Simulation summary

Compound  Symmetry  System  Functional  Remark  Result  observed
RbTcF6  Fm-3m  +1% biaxial strain in the (110) plane  r²SCAN  doubtful: the average over energy may be far from the value at the Fermi level itself, and can even change the other way  D(E) averaged from about 0.2 eV below to about 0.2 eV above E_F 2.079 states/eV per atom  -
NbAu2  P6/mmm, #191  -  LDA  -  D(E) averaged from about 0.2 eV below to about 0.2 eV above E_F 0.305 states/eV per atom; average Fermi velocity 6.278 10⁵ m/s  -
NbAl2C2  R-3m, #166  -  GGA-PBEsol  -  D(E) averaged from about 0.2 eV below to about 0.2 eV above E_F 0.262 states/eV per atom; arithmetic mean of the Voigt and Reuss shear moduli 104.7 GPa; Young's modulus E in the Hill approximation 262.1 GPa; elastic stiffness coefficient c11 422.3 GPa; elastic stiffness coefficient c12 94.48 GPa; elastic stiffness coefficient c13 65.47 GPa  -
ordered In0.5Ga0.5  P4/mmm, #123  -  AM05  -  D(E) averaged from about 0.2 eV below to about 0.2 eV above E_F 0.406 states/eV per atom  -
VWIrNi  Pmmm, #47  -  MS0  -  D(E) averaged from about 0.2 eV below to about 0.2 eV above E_F 0.527 states/eV per atom; average Fermi velocity 5.009 10⁵ m/s  -
HfFeGa5  P4/mmm, #123  -  HSE  -  D(E) averaged from about 0.2 eV below to about 0.2 eV above E_F 0.270 states/eV per atom  -
Hf2GaSb3  P-4m2, #115  external pressure of 3 GPa  WC  -  D(E) averaged from about 0.2 eV below to about 0.2 eV above E_F 0.357 states/eV per atom  -
RuO2  P42/mnm  -  LDA  -  D(E) averaged from about 0.2 eV below to about 0.2 eV above E_F 0.575 states/eV per atom  -
Ti2Mo  I4/mmm, #139  -  r²SCAN  -  D(E) averaged from about 0.2 eV below to about 0.2 eV above E_F 1.535 states/eV per atom; average Fermi velocity 2.753 10⁵ m/s; Drude plasma energy ħω_p averaged over directions 5.039 eV; in-plane Drude plasma frequency 5.484 eV; intraband plasma energy for polarisation parallel to the c axis 4.004 eV; direction-averaged resistivity scaling figure of merit (ρ_0λ) 6.561 10⁻¹⁶ Ω m²  -
PtCu3  C2/m, #12  constrained to the PtAu3 lattice  GGA-PBEsol  -  D(E) averaged from about 0.2 eV below to about 0.2 eV above E_F 0.465 states/eV per atom; average Fermi velocity 5.780 10⁵ m/s  -
Zr2MoCN  C2  -  GGA-PBEsol  -  D(E) averaged from about 0.2 eV below to about 0.2 eV above E_F 0.403 states/eV per atom; arithmetic mean of the Voigt and Reuss shear moduli 123.8 GPa; Young's modulus E in the Hill approximation 316.6 GPa; Poisson's ratio (Voigt–Reuss–Hill average) 0.278; speed of sound (longitudinal, polycrystalline) 7.281 km s⁻¹; aggregate shear-wave velocity V_S 4.035 km s⁻¹  -
YPtAuAg  I-4m2  +1% uniaxial strain along [001], other dimensions held  r2SCAN+rVV10  -  D(E) averaged from about 0.2 eV below to about 0.2 eV above E_F 0.386 states/eV per atom; average Fermi velocity 5.641 10⁵ m/s; strain energy 1.140 meV atom⁻¹; uniaxial stress (tension positive) 1.994 GPa  -
MnCo2Ge  Fm-3m, #225  +1.6% axial strain along [111] at fixed cross-section  WC  -  D(E) averaged from about 0.2 eV below to about 0.2 eV above E_F 0.332 states/eV per atom; average Fermi velocity 4.906 10⁵ m/s; spin polarisation near the Fermi level 97.42 %; largest local magnetic moment (spin contribution) 2.938 Bohr magnetons  unstrained MnCo2Ge (Fm-3m): ordered moment 3.61 μB (for Mn, spin moment, neutron scattering)
Ti4PAsBi2  P2/m, #10  -  GGA-PBEsol  -  D(E) averaged from about 0.2 eV below to about 0.2 eV above E_F 0.645 states/eV per atom; arithmetic mean of the Voigt and Reuss shear moduli 50.02 GPa; Young's modulus E in the Hill approximation 129.2 GPa; Poisson's ratio (Voigt–Reuss–Hill average) 0.291; speed of sound (longitudinal, polycrystalline) 4.670 km s⁻¹; aggregate shear-wave velocity V_S 2.535 km s⁻¹  -
Mo3IrRuAl3  P3m1, #156  -  GGA-PBEsol  -  D(E) averaged from about 0.2 eV below to about 0.2 eV above E_F 0.418 states/eV per atom; arithmetic mean of the Voigt and Reuss shear moduli 86.43 GPa; Young's modulus E in the Hill approximation 228.0 GPa; elastic stiffness coefficient c11 341.2 GPa; elastic stiffness coefficient c12 157.6 GPa; elastic stiffness coefficient c13 129.3 GPa  -
Si3C  Imm2, #44  (001) in-plane biaxial strain of -1.5%  HSE  -  D(E) averaged from about 0.2 eV below to about 0.2 eV above E_F 0.067 states/eV per atom; strain energy 5.775 meV atom⁻¹; average in-plane stress (σ_xx + σ_yy)/2 (tensile > 0) -4.217 GPa  -
TaCuGaAl  Pmmm, #47  -  HSE12s  -  D(E) averaged from about 0.2 eV below to about 0.2 eV above E_F 0.184 states/eV per atom; average Fermi velocity 8.451 10⁵ m/s  -
Zn2BC2  I4/mmm, #139  -  MS-B86bl  -  D(E) averaged from about 0.2 eV below to about 0.2 eV above E_F 0.144 states/eV per atom  -
Hf2WAl3  R-3m, #166  +3% axial strain along [0001] at fixed cross-section  r²SCAN  -  D(E) averaged from about 0.2 eV below to about 0.2 eV above E_F 0.583 states/eV per atom; strain energy 13.21 meV atom⁻¹; uniaxial stress (tension positive) 7.898 GPa  -
Ta4CoSi  I422, #97  +1.6% axial strain along [110] at fixed cross-section  r2SCAN+rVV10  -  D(E) averaged from about 0.2 eV below to about 0.2 eV above E_F 0.867 states/eV per atom; strain energy 4.984 meV atom⁻¹; uniaxial stress (tension positive) 6.197 GPa  -
Au3In2Sn  R32, #155  -  HSE  -  D(E) averaged from about 0.2 eV below to about 0.2 eV above E_F 0.349 states/eV per atom  -
RuPt3  Pmmm  -  LDA  -  D(E) averaged from about 0.2 eV below to about 0.2 eV above E_F 1.262 states/eV per atom  -
BaMgCd  P-6m2, #187  constrained to the BaMgAg lattice  BLYP  -  D(E) averaged from about 0.2 eV below to about 0.2 eV above E_F 0.909 states/eV per atom; average Fermi velocity 4.177 10⁵ m/s  -
HfScAg8  P4/m, #83  -  r2SCAN+SOC  -  D(E) averaged from about 0.2 eV below to about 0.2 eV above E_F 0.230 states/eV per atom  -
ZrTiPd  P4/nmm, #129  (001) in-plane biaxial strain of -0.8%  optPBE-vdW  -  D(E) averaged from about 0.2 eV below to about 0.2 eV above E_F 0.935 states/eV per atom; strain energy 0.963 meV atom⁻¹; average in-plane stress (σ_xx + σ_yy)/2 (tensile > 0) -0.458 GPa  -
MnIr5  Cmmm, #65  -  r2SCAN+SOC  -  D(E) averaged from about 0.2 eV below to about 0.2 eV above E_F 0.829 states/eV per atom; largest local magnetic moment (spin contribution) 3.438 Bohr magnetons; largest absolute orbital contribution to an atom's magnetic moment 0.108 Bohr magnetons  -
Ti2GeSi3  C2  -  HSE  -  D(E) averaged from about 0.2 eV below to about 0.2 eV above E_F 0.289 states/eV per atom  -
SnCd4Se2Te3  Cm, #8  constrained to the SnGe4Se2Te3 lattice  BLYP  -  D(E) averaged from about 0.2 eV below to about 0.2 eV above E_F 0.143 states/eV per atom  -
LaPtSi3  I4mm  -  r2SCAN+SOC  -  D(E) averaged from about 0.2 eV below to about 0.2 eV above E_F 0.266 states/eV per atom  -
BaHgSbH  P4/nmm  on the lattice of BaHgAsH  PBEsol+D3(BJ)  -  D(E) averaged from about 0.2 eV below to about 0.2 eV above E_F 0.127 states/eV per atom  -
NbIrCo  P63/mmc  -  GGA-PBEsol  -  D(E) averaged from about 0.2 eV below to about 0.2 eV above E_F 0.772 states/eV per atom  -
TiHfW2N4  Pmm2, #25  -  HSE  -  D(E) averaged from about 0.2 eV below to about 0.2 eV above E_F 0.171 states/eV per atom; spin polarisation near the Fermi level -25.21 %; largest local magnetic moment (spin contribution) 0.151 Bohr magnetons  -